Simulation summary

1. tetragonal Ba2Cu3O6Y: DFT-PBE cell parameter a 3.873 angstrom, c lattice constant 12.15 angstrom, ρ 5.924 g/cm3, average nearest-neighbor distance ⟨dNN⟩ 2.091 angstrom, minimum distance between any two atoms 1.808 angstrom [measured: a = 3.858, c = 11.83 Å (tetragonal, fresh sample, oxygen content estimated from cell, X-ray diffraction), density 6.19 g/cm³ (tetragonal oxygen-defect perovskite, single crystal, X-ray density from cell, single-crystal X-ray diffraction)]
2. indium phosphide (InP), (110)-cut slab, about 10 Å thick, with Ga for the outermost In: DFT-PBE WF 5.00 eV
3. ordered W0.5Mo0.5 (Cmmm, no. 65), (100) facet, 11.0 Å film: DFT-PBEsol WF 4.12 eV
4. α-quartz germanium dioxide (P3_221, no. 154): RPBE electron effective mass m* 0.43 m_0
5. C3GeSiSn (Cm, no. 8): DFT (LDA) calculated Eg 1.09 eV
6. CNNbTi (P4/mmm, no. 123), (110) facet, 6.5 Å film: PET-MAD-S 1.6 (machine-learned potential) γ_surf 1.39 J m-2
7. trigonal tellurium, As(Te), 1 in 27: DFT (r2SCAN) (remark: doubtful: it includes the strain energy of another functional's geometry) energy of substitution 0.39 eV
8. SeTeW, Se(Te)^{×} in a sheet, under +1.2% of biaxial strain in its plane, 36-atom cell, from the pure elements: r²SCAN+rVV10 (remark: doubtful: it includes the strain energy of another functional's geometry) E_form -0.92 eV
9. As3Ga2Sc (Cm, no. 8): DFT-PBE electron effective mass m* 0.07 m_0
10. AgAu (R-3m, no. 166), (10-10) facet, 5.9 Å film: WC N(E) within ~0.2 eV of EF 0.382 states/eV per atom
11. lithium aluminum disulfide (LiAlS2) (R3m, no. 160), (11-20) facet, 3.8 Å film: HSE06@PBE calculated Eg 4.56 eV
12. BrGeI (P3m1, no. 156), freestanding sheet, 3 layers: LDA+SOC (remark: doubtful) electron affinity (EA) 4.03 eV
13. C3NbSi2 (P3m1, no. 156), (11-20) facet, 4.7 Å film: DFT (r2SCAN) (remark: doubtful: it includes the strain energy of another functional's geometry) γ_surf 2.21 J m-2
14. ZrO2 (Pnma), (010) surface, 8.0 Å film: MACE-MPA-0 (machine-learned potential) γ_surf 0.61 J m-2 [measured: ZrO2 (monoclinic, P21/c): mean surface energy 2.9 J/m² (surface enthalpy, hydrated surface, averaged over facets, calorimetry on nanoparticles)]
15. Cs2P3 (Fmmm), Sr substituting for Cs (10-fold site), 12.5% Sr: PBE+D4 calculated electronic gap between occupied and empty levels 0.000 eV
16. BaO6SnSrTi (Pmm2, no. 25), Va(O)^{×} (next to 1 Ti), 30-atom cell: DFT (LDA) total spin moment per cell 1.996 μB, maximum spin magnetic moment on a single atom 0.316 μB
17. ordered Mg0.75Zn0.25O (Pm-3m, no. 221), Va(O)^{×} (next to 6 Mg), 32-atom cell: HSE06@PBE calculated maximum gap around the Fermi energy 2.156 eV, calculated electronic gap between occupied and empty levels 2.156 eV
18. PdSSe (Pca2_1, no. 29), Va(S)^{×}, 24-atom cell, from the pure elements: SevenNet-0 (machine-learned potential) (remark: doubtful: it includes the strain energy of another functional's geometry) E_form 0.61 eV
19. A-lanthanum oxide, F(O) (6-fold site), under -1% of biaxial strain in the (0001) plane, 11.1% F: DFT-PBEsol (remark: doubtful) total spin moment per cell 0.130 μB, maximum spin magnetic moment on a single atom 0.004 μB
20. beta-germanium nitride, Sb(Ge), 1 in 12: DFT (r2SCAN) calculated maximum gap around the Fermi energy 1.822 eV, calculated electronic gap between occupied and empty levels 0.000 eV
21. P2S3Y4 (P-43m, no. 215): DFT-PBE electron effective mass m* 0.19 m_0
22. Ba2O6TiZr (Fm-3m, no. 225), Hf(Zr), 1 in 4: DFT-PBEsol cell parameter a 8.137 angstrom, average nearest-neighbor distance at the 6-coordinate dopant site 2.085 angstrom, volumetric strain based on volume per atom -0.196 %
23. disilicon carbide (Si2C) (Pm, no. 6): WC (remark: doubtful) N(E) within ~0.4 eV of EF 0.181 states/eV per atom
24. perovskite MgGeO3 (Pnma), (100) surface, 5.1 Å film: PBEsol+D3(BJ) (remark: doubtful: it includes the strain energy of another functional's geometry) γ_surf 1.77 J m-2
25. eta-AuSn4 (Ccce, no. 68), (110) facet, 5.8 Å film: SevenNet-l3i5 (machine-learned potential) γ_surf 0.18 J m-2
26. CdO5Se2 (C2/c, no. 15), (001) facet, 7.8 Å film: CHGNet 0.3.0+D3(BJ) (machine-learned potential) γ_surf 0.31 J m-2
27. Al3B2GaN6 (P31m, no. 157): DFT (r2SCAN) electron effective mass m* 0.42 m_0
28. S5Ta2 (C2/m, no. 12): SCAN N(E) within ~0.4 eV of EF 0.187 states/eV per atom
29. As2GaLiNa2 (Cmce, no. 64), (110) facet, 9.2 Å film: HSE06@PBE calculated lowest direct bandgap 1.501 eV
30. In2ScAlO4 (P-3m1), neutral Al-on-Sc antisite, 32-atom cell: DFT-PBE average outward relaxation of the first-neighbor shell around the defect -0.123 angstrom, greatest distance moved by any host atom 0.124 angstrom
31. Ti3Sn (Pm-3m), neutral Ti-on-Sn antisite, 32-atom cell: DFT-PBE N(E) within ~0.4 eV of EF 1.385 states/eV per atom
32. HgNa4P2 (R-3m, no. 166), Se(P), 1 in 8: DFT-PBEsol energy of substitution -0.67 eV